Computed values

## amorphous HfO<sub>2</sub> with a surface OH density of 6.7 nm⁻², N atom (bonded to 2 C and Hf) of intact adsorbed HfCp(NMe2)3, coverage 0.84 per nm²
r2SCAN ΔSCF on r2SCAN+rVV10 geometries results
remark: not checked against measurements; one small patch, and a learned potential made the glass; at best metastable, as a reacted form is lower; a bond of the surface opens
core-level N 1s binding-energy shift (relative to N bonded to 2 C and Hf in gaseous HfCp(NMe2)3, a mean over 3 such atoms): -0.68 eV
initial-state part of the N 1s shift (relative to N bonded to 2 C and Hf in gaseous HfCp(NMe2)3, a mean over 3 such atoms): 0.09 eV
final-state (screening) part of the N 1s shift (relative to N bonded to 2 C and Hf in gaseous HfCp(NMe2)3, a mean over 3 such atoms): -0.77 eV

## clean Si(100)-p(2×2) with buckled dimers, N atom (bonded to 2 C and Ta; one of 3 alike) of intact adsorbed Ta(NMe2)5, coverage 0.85 per nm²
PBEsol ΔSCF on r2SCAN+rVV10 geometries results
remark: not checked against measurements; partly dissociated, with a bond stretched by over 18%; at best metastable, as a reacted form is lower; less sure, as electrons probably drifted into a level that the hole pulls down
core-level N 1s binding-energy shift (relative to N bonded to 2 C and Ta in gaseous Ta(NMe2)5, a mean over 5 such atoms): 1.80 eV

## Mo(110)-(2×1) with 0.5 ML of O in threefold hollow sites, N atom (in C8H24N4Ta; bonded to 2 C and Ta; one of 3 alike) of reacted Ta(NMe2)5 (split into C8H24N4Ta (on Mo and O) and C2H6N (on Mo)), coverage 0.89 per nm²
PBEsol ΔSCF on r2SCAN+rVV10 geometries results
remark: not checked against measurements; other products may be lower; the hole is probably overscreened in this small cell
core-level N 1s binding-energy shift (relative to N bonded to 2 C and Ta in gaseous Ta(NMe2)5, a mean over 5 such atoms, after adding the adsorbate-free surface's work function): 0.68 eV

## anatase TiO<sub>2</sub>(001) hydroxylated to 4.7 terminal OH groups/nm², N atom (bonded to N and C) of intact adsorbed benzotriazole, coverage 0.78 per nm²
HSE06 ΔSCF on r2SCAN+rVV10 geometries results
remark: not checked against measurements; the real surface's full reconstruction is left out
core-level N 1s binding-energy shift (relative to N bonded to N and C in gaseous benzotriazole): 0.14 eV

## wurtzite AlN, Sc<sub>Al</sub>–H<sub>i</sub> center, charge -1, atom: N with 3 Al at 1.83 to 1.88 Å and 1 Sc at 2.07 Å, 2.1 Å from the defect
PBEsol ΔSCF on r2SCAN geometries results
remark: such values missed their lab check
core-level N 1s binding-energy shift (relative to the perfect crystal): -1.15 eV

## hydroxylated monoclinic ZrO2(001), with 7.5 bridging OH per nm², N atom (in C6H18N3Zr; bonded to 2 C and Zr, and to Zr of the surface) of the adsorbed product of the step O-H* + Zr(NMe2)4 → O-Zr(NMe2)3* + HNMe2, coverage 0.93 per nm²
r2SCAN ΔSCF on r2SCAN+rVV10 geometries results
remark: not checked against measurements; the product may have lower forms
core-level N 1s binding-energy shift (relative to N bonded to 2 C and Zr in gaseous Zr(NMe2)4): -0.04 eV
initial-state part of the N 1s shift (relative to N bonded to 2 C and Zr in gaseous Zr(NMe2)4): 0.96 eV
final-state (screening) part of the N 1s shift (relative to N bonded to 2 C and Zr in gaseous Zr(NMe2)4): -1.00 eV

## bare Cu(100), N atom (bonded to 2 H, and to 2 Cu of the surface) of intact adsorbed NH2, coverage 0.99 per nm²
RPBE ΔSCF on r2SCAN+rVV10 geometries results
remark: not checked against measurements
core-level N 1s binding-energy shift (relative to N bonded to 3 H in gaseous NH3, after adding the adsorbate-free surface's work function): -3.53 eV

## pristine (010) facet of Pnma NiSi (smallest lattice constant b), N atom (bonded to 2 C and Zr) of intact adsorbed ZrCp(NMe2)3, coverage 0.44 per nm²
r2SCAN ΔSCF on r2SCAN+rVV10 geometries results
remark: not checked against measurements; the thin slab distorts; the surface is metastable, as it has a lower form; partly dissociated, with a bond stretched by over 18%
core-level N 1s binding-energy shift (relative to N bonded to 2 C and Zr in gaseous ZrCp(NMe2)3, a mean over 3 such atoms, after adding the adsorbate-free surface's work function): -0.05 eV
initial-state part of the N 1s shift (relative to N bonded to 2 C and Zr in gaseous ZrCp(NMe2)3, a mean over 3 such atoms, after adding the adsorbate-free surface's work function): 1.94 eV
final-state (screening) part of the N 1s shift (relative to N bonded to 2 C and Zr in gaseous ZrCp(NMe2)3, a mean over 3 such atoms, after adding the adsorbate-free surface's work function): -1.99 eV